Calculated properties

Calculations on W(Ga) in zinc-blende GaAs (charge 0, spin 1/2, about D2d symmetry, nucleus: Ga with 4 As at 2.45 to 2.46 Å, 8.02 Å from the atom with the most spin, mean of 4 alike) with DD-PBE0 on HSE06 geometries (remark: the ground state is unsure; the isotropic part lacks core polarization) yield a Fermi contact term for ⁶⁹Ga of 7.47 MHz and an axial hyperfine coupling constant b of ⁶⁹Ga (with A∥ = a + 2b) of 0.48 MHz.
Calculations on wurtzite-type ZnS with magnesium substituted on 16.7% of the cation sites (cell and ions relaxed to zero stress, one Zn40Mg8S48 SQS cell, single ferroelectric domain) with HSE06 (remark: not checked against measurements) yield a piezoelectric tensor element e33 of 0.24 C/m2, a piezoelectric tensor element e31 of -0.16 C/m2, a piezoelectric tensor element e15 of -0.12 C/m2 and an effective e31 of a clamped film of -0.24 C/m2.